compound  space group  case  experiment  functional  remark  result
cubic Mn3CdN  Pm-3m  -  -  LDA (VWN)  not the ground state  computed energy gap 0.0 eV
TiMg2  P6/mmm  -  -  MACE-MPA-0 (machine-learned potential)  -  bulk modulus 68 GPa
LaSc2Al3N6  P3m1  -  -  LAK  -  computed energy gap 0.0 eV
cubic TiFeCoGa  F-43m  -  -  GGA-PBEsol  without LO-TO splitting  highest-frequency Γ mode without LO–TO splitting 279 cm-1
rhombohedral CdMn2TiO6  R3  -  -  HSE  -  maximum spin magnetic moment on a single atom 4.338 μB
tetragonal Al5Y  P4/mmm  -  -  GGA-PBEsol  -  intraband plasma frequency ωp (isotropic average) 6.703 eV; Drude ħω_p (ab-plane component) 7.842 eV; c-axis unscreened plasma energy 3.433 eV; direction-averaged resistivity scaling figure of merit (ρ0λ) 9.439 10⁻¹⁶ Ω m²; ρλ figure of merit for basal-plane transport 7.239 10⁻¹⁶ Ω m²; (ρλ)_c 24.07 10⁻¹⁶ Ω m²
cubic YZrLi2  Fm-3m  -  -  HISS  -  minimum optical phonon frequency ω_min at the Γ point (imaginary modes negative) 158.5 cm-1
Ag3AuTeSe  R3  +0.8% biaxial strain in the (0001) plane  -  revTPSS  -  E_strained − E_unstrained 0.767 meV/atom; mean in-plane stress (negative in compression) 0.703 GPa
trigonal AuGa4AlSb6  P3m1  -  -  r²SCAN  without LO-TO splitting  highest-frequency Γ mode without LO–TO splitting 315 cm-1
rhombohedral KInCl3  R3  -  -  GGA-PBEsol  -  computed energy gap 1.9 eV
tetragonal Cs2NaAsBr2Cl4  I4/mmm  -  -  r2SCAN-L  doubtful: the cell and its end members may not have kept one structure  E_mix (ref. Cs2NaAsBr6 and Cs2NaAsCl6, both Fm-3m) 5.761 meV/atom
tetragonal Ag2SeI4  I4/m  constrained to the Ag2TeI4 lattice  -  HSE  -  computed direct gap Eg,dir 2.300 eV
monoclinic B4N2AsP  Pm  -  -  r²SCAN  -  density 4.046 g/cm³; average distance from each atom to its closest neighbor 1.694 Å; lattice parameter a 4.818 Å; b 2.932 Å; unit-cell edge length c 5.146 Å; lattice parameter β (conventional cell) 90.02 deg
orthorhombic LaYAg2  Amm2  -  -  GGA-PBEsol  -  intrinsic resistivity at 300 K 69 μΩ·cm
rhombohedral KNbSe3  R-3  -  -  r2SCAN+D3(BJ)  -  minimum optical phonon frequency ω_min at the Γ point (imaginary modes negative) 51.60 cm-1
rhombohedral Hg4Mg3Se2Te5  R3m  -  -  GGA-PBEsol  without LO-TO splitting  highest-frequency Γ mode without LO–TO splitting 287 cm-1
tetragonal CaRh2GaSi  I4mm  pressurized to 15 GPa  -  HSE  -  volume per atom 16 Å³ per atom
ZrTaZn  Imma  -  -  r²SCAN  -  formation energy per atom -0.1 eV per atom
Pb5SiC2  R3m  -  -  HSE  -  formation energy per atom 1.0 eV per atom
tetragonal ZrTiAg  P4/mmm  -  -  optB86b-vdW  -  density of electronic states g(E) within roughly 0.2 eV on either side of the Fermi level 0.680 states/eV per atom
orthorhombic V2FeNi9  Immm  -  -  r²SCAN  -  computed energy gap 0.0 eV
rhombohedral SrMg2TeO6  R-3  pressurized to 2.5 GPa  -  GGA-PBEsol  without LO-TO splitting  highest-frequency Γ mode without LO–TO splitting 737 cm-1
rhombohedral BaS  R3m  -  BaS (NaCl type, Fm-3m): smallest direct gap = 3.94 eV (single crystal, 2 K, direct gap at X point)  DD-RSH-CAM  -  computed direct gap Eg,dir 4.087 eV
cubic VWTaRu  F-43m  -  -  PET-OMAD-S (machine-learned potential)  -  volume per atom 15 Å³ per atom